DFT results

| crystal | symmetry | case | expt. | theory | specific surface energy [J/m^2] |
|---|---|---|---|---|---|
| gallium arsenide (GaAs) | P42/mnm | (201) facet | GaAs (F-43m): surface energy 0.73 J/m² (single crystal, (110) face, indentation bend fracture) | r2SCAN | 0.62 |
| tungsten chromium germanide (WCrGe) | I4/mmm | (001) facet | - | r2SCAN | 1.04 |
| SrNiIn4 | Cmcm | (130) surface, no spin | - | r2SCAN | 0.80 |
| Cu-Al compound Cu3Al | I4/mmm | (112) facet | - | r2SCAN | 1.49 |
| GaSCl(0001) | P3c1 | - | - | r²SCAN+D4 | 0.13 |
| hcp cadmium(10-13) | - | - | Cd (phase not stated): mean surface energy 0.67 J/m² (573 K) | r²SCAN+rVV10 | 0.75 |
| iron nickel silicide (Fe3Ni5Si) | P4/mmm | (102) facet | - | r2SCAN | 2.29 |
| Th-Ru compound Th4Ru3 | I-43d | (321) facet | - | r2SCAN | 1.23 |